crystal & symmetry & system & theory & remark & magnetic moment [μB per atom] & experimental value \\
\hline
O$_4$TaV & Cmmm & - & DFT-PBEsol & - & 0.32 & - \\
Mo2VS4Se2 & Cm & sheet, 2 layers & DFT-r2SCAN & - & 0.08 & - \\
CoTi & - & (110) film, roughly 8 angstroms thick & DFT (LDA) & - & 0.00 & - \\
MgCuO3(0001) surface & R-3 & 18.2 Å film & DFT-r2SCAN & - & 0.20 & - \\
CrMnP$_2$S$_6$ & C2 & sheet, 1 monolayer & rev-vdW-DF2 & - & 0.70 & - \\
Co$_3$Ge$_2$(11-20) & P-6m2 & film 3.9 angstroms in thickness & DFT-PBEsol & - & 0.57 & - \\
AgIr$_2$Mn$_9$N$_3$ & P-3m1 & - & DFT-PBE & - & 1.89 & - \\
CdCrSe$_2$(11-20) & R3m & film 6.2 angstroms in thickness & DFT-PBEsol & - & 1.00 & - \\
FeNi(10-10) & R-3m & film 3.6 angstroms in thickness & DFT-PBEsol & - & 1.77 & - \\
γ-Ni & - & - & DFT (LDA) & - & 0.63 & saturation moment per atom = 0.604 μB (fcc, 0 K) \\
CaMnSi & P4/nmm & (100) surface, 5.8 Å film & DFT (LDA) & - & 0.54 & - \\
CrN$_3$Ti$_2$(010) & Immm & film 4.2 angstroms in thickness & PW91 & - & 0.45 & - \\
CoFeNi(010) & Imm2 & film 3.5 angstroms in thickness & DFT (LDA) & doubtful & 1.72 & - \\
hexagonal GdH$_3$O$_3$(0001) & - & film 9.1 angstroms in thickness & DFT-PBE & - & 1.00 & - \\
CsCl-type MnRh(110) & - & film 12.7 angstroms in thickness & DFT-PBE & - & 2.06 & - \\
Sr2VO4 & - & (001) film, about 13 Å thick, with Ca for the outermost Sr & DFT (LDA) & - & 0.10 & - \\
CoAl & R-3m & (10-10) surface, 6.2 Å film & DFT-PBE & - & 0.34 & - \\
Ba2FeNiF8 & Cm & - & DFT-PBEsol & - & 0.50 & - \\
Co$_4$Ir(001) & C2/m & film 10.7 angstroms in thickness & DFT-PBE & - & 1.50 & - \\
CoFe & - & (110) film, ≈12 Å thick, Fe → Al substitution at the outermost Fe sites & DFT (LDA) & - & 1.46 & - \\
CrN$_2$Ti(110) & P4/mmm & film 6.2 angstroms in thickness & DFT-PBEsol & - & 0.69 & - \\
fcc Co(111) & - & film 6.0 angstroms in thickness & DFT-PBEsol & - & 1.66 & - \\
FeSbO4 & I41md & (110) surface, 9.4 Å film & DFT-PBE & - & 0.50 & - \\
NiP$_2$Se$_6$Sn & C2 & sheet, 2 monolayers & DFT-PBEsol & - & 0.17 & - \\